{"formula": "tetragonal Ga2AlAs3", "sg": "I-4m2", "xc": "DFT-PBE", "lowest optical phonon at the zone centre (negative if imaginary) [cm⁻¹]": 72.71}
{"formula": "trigonal GaAl2P3", "sg": "P3m1", "xc": "DFT-PBEsol", "remark": "without LO-TO splitting", "highest zone-center phonon frequency [cm-1]": 441}
{"formula": "Pb3SnTi2O9", "sg": "P4mm", "xc": "DFT-PBE", "elastic Debye temperature [K]": 282.7}
{"formula": "monoclinic ordered Hg0.5Zn0.5S", "sg": "Cm", "case": "ε_[010] = -3%, uniaxial", "xc": "DFT (LDA)", "hole mass (harmonic mean over directions) [m_e]": 0.217, "energy relative to the unstrained cell [meV/atom]": 3.898, "uniaxial stress, positive in tension [GPa]": -1.899}
{"formula": "monoclinic TiPtNi2Si4", "sg": "Pm", "case": "-0.8% (001) biaxial strain", "xc": "DFT-PBE", "longest distance from Ni to its first shell of neighbours [Å]": 2.730, "strain normal to the (001) plane [%]": 0.955}
{"formula": "HfGe2Si3N8", "sg": "C2", "case": "-1% biaxial strain in the (001) plane", "xc": "DFT-r2SCAN", "energy relative to the unstrained cell [meV/atom]": 3.077, "mean in-plane stress, positive in tension [GPa]": -4.244}
{"formula": "In3Sn2", "sg": "Fmmm", "xc": "DFT (LDA)", "formation energy [eV/atom]": 0.01}
{"formula": "tetragonal HfWCo2", "sg": "P4/mmm", "xc": "DFT-PBEsol", "formation energy [eV/atom]": -0.06}